First-principles data

At the r2SCAN+rVV10 level, the etch step (*Si)2(*SiH)Si(NH2) + HF(g) → (*Si)2SiF(NH2) + *SiH2 (HF breaking the Si-Si dimer bond) on Si(100)-2×1 with the dangling bond of every dimer atom saturated by one H (periodic slab with a lateral area of 1.18 nm²) (remark: its k-points omit Γ, so the gap may be too wide) shows a highest occupied level of the slab (before the step, relative to vacuum) of -4.96 eV and a lowest unoccupied level of the slab (before the step, relative to vacuum) of -3.28 eV.
According to r2SCAN+rVV10, the etch step (*O)3SiF + H2O(g) + H2O(g) → (*O)2SiF(OH) + *OH + H2O(g) (H2O breaking the Si-O back bond, with a second H2O as the proton's relay) on α-cristobalite SiO2(101) at a single-silanol coverage of 4.9 groups/nm² (periodic slab with a lateral area of 1.63 nm²) has a highest occupied level of the slab (after the step, with any gaseous product gone, relative to vacuum) of -8.06 eV, a lowest unoccupied level of the slab (after the step, with any gaseous product gone, relative to vacuum) of -1.51 eV and a change in the cell's outward dipole (after the step, with any gaseous product gone, from the surface before the step) of 0.06 e Å.
According to r2SCAN+rVV10, the etch step (*N)SiF3 + H2O(g) → *NH + SiF3(OH)(g) (H2O breaking the last Si-N back bond; once the site has reacted with 2 HF) on (0001) face of beta-Si3N4 carrying 6.0 OH and 6.0 NH groups per square nanometer (periodic slab with a lateral area of 1.50 nm²) (remark: one edge is a state of the slab's back; the surface is metastable, as it has a lower form) has a highest occupied level of the slab (before the step, relative to vacuum) of -6.47 eV, a lowest unoccupied level of the slab (before the step, relative to vacuum) of -1.86 eV, a highest occupied level of the slab (after the step, with any gaseous product gone, relative to vacuum) of -6.17 eV and a lowest unoccupied level of the slab (after the step, with any gaseous product gone, relative to vacuum) of -1.53 eV.